Simulation summary

formula & symmetry & theory & heat of formation [eV/atom] \\
\hline
Ca$_4$Bi$_2$As & I4/mcm & GGA-PBE & -0.9 \\
Rb$_2$NaTaS$_4$ & Fddd & r²SCAN & -1.4 \\
Ti$_2$Ni$_5$Pt & Cmcm & r²SCAN & -0.6 \\
Ca2MgMn2P2O2 & I4/mmm & r²SCAN & -1.9 \\
Cs3H2PO3(HPO3) & Cm & r²SCAN & -1.9 \\
Li$_3$MoO$_4$(O$_2$) & Cmc2$_1$ & r²SCAN & -1.9 \\
VWO$_4$ & Cmmm & r²SCAN+U & -2.3 \\
CsTlF$_2$ & R-3m & HSE & -2.2 \\
U3AsP3 & R3c & r²SCAN & -1.2 \\
La2Ru2Cl & P-6m2 & r²SCAN+rVV10 & -0.9 \\
KCoO2 & I-42d & HSE & -1.4 \\
Gd2Cu4GeSi3 & P4mm & r²SCAN+rVV10 & -0.6 \\
SrBe(CN2)2 & I4/mcm & r²SCAN & -0.8 \\
LaNiSn & Pnma & r²SCAN & -0.6 \\
Fe4F13 & Cm & PBE+U & -2.4 \\
Zn$_2$SiTe$_4$ & I-4 & r²SCAN & -0.3 \\